Simulation summary

crystal, symmetry, case, theory, remark, result
Ru-Al compound RuAl₁₂, Im3̄, "(001) face, 7.5 Å slab", DFT (PBEsol), -, average DOS within approximately ±0.2 eV of the Fermi level 0.418 states/eV per atom
Ga3N2P, Imm2, "(100) surface, 6.8 Å film", DFT-LDA, doubtful: it includes the strain energy of another functional's geometry, surface formation energy 1.21 J m-2
yttrium platinum nitride (Y₂PtN₂), I4/mmm, "O on the N site, 1 in every 10 substituted", DFT (PBEsol), -, average DOS within approximately ±0.4 eV of the Fermi level 0.173 states/eV per atom
Li2SrAg2P2, R-3m, "Sn substituting for P, 1 in 8", MS-B86bl, doubtful: it includes the strain energy of another functional's geometry, substitution energy 1.13 eV
Ca₃MgS₃O, Amm2, -, r2SCAN meta-GGA, -, heat of formation -2.38 eV/atom
Ge4Si11C, Cm, "neutral C-on-Si antisite (site 11 of 11), 32-atom cell", DFT (PBEsol), -, average outward movement of the atoms coordinating the defect site -0.323 angstrom; maximum host-atom displacement Δr_max 0.347 angstrom
Ga₄AsSb₃, P4̄m2, "neutral As-site vacancy, 32-atom host supercell, chemical potentials taken from the elemental phases", HSE06 hybrid DFT, doubtful: it includes the strain energy of another functional's geometry, energy of formation 3.62 eV
L12 Pt₃Ag, -, "Y on the Ag site, with 25% yttrium", r2SCAN meta-GGA, -, average DOS within approximately ±0.4 eV of the Fermi level 0.803 states/eV per atom
NbRu2RhAl2, P4mm, -, r2SCAN+SOC, -, computed bandgap energy 0.00 eV
Fe-Pt-Pd-Ni compound Fe₂PtPdNi₂, P4/mmm, "(101) face, 7.7 Å slab", EAM (force field), -, surface formation energy 2.06 J m-2
Pb₂Sn₂S₃Se, P4mm, "(110) face, 8.8 Å slab", HISS+SOC, -, computed bandgap energy 0.99 eV
Rh-Cu compound RhCu, P4/nmm, -, r2SCAN meta-GGA, -, average DOS within approximately ±0.4 eV of the Fermi level 0.954 states/eV per atom